optB88-vdW//r2SCAN+rVV10 gives the reaction HfCl4 → HfCl3* + Cl* at a full inhibitor layer of butyltrihydroxysilane (bound by Si(nBu)(OH)3 → SiC4H11O3* + ½ H2; 5.1 per nm²) on pristine Ru(0001) (1.57 nm² supercell) (remark: not checked against measurements; the inhibitors move aside, over an unknown barrier; the top may be a constrained point on the way into the layer; the top of the way in, as none of the reaction's own was located) a transition-state energy (relative to the separated reactants) of 0.03 eV and a shift of the transition-state energy by the inhibitor (inhibited less uninhibited surface, each at its best site) of 2.27 eV. r2SCAN+rVV10 predicts that H2 adsorbed on TiN(111) with a full layer of O in the places of the next N, and H on one O in three, carrying the product of O-H* + MoOF4 → O-MoOF3* + HF (0.93 nm² supercell) has a change in the cell's dipole moment on adsorption (positive if its positive end points outward) of 0.03 e Å, a change in work function on adsorption of -0.06 eV, a zero-point correction to the adsorption energy of 0.05 eV and a harmonic entropy of adsorption (250 °C, 1 bar) of -59 J/(mol K).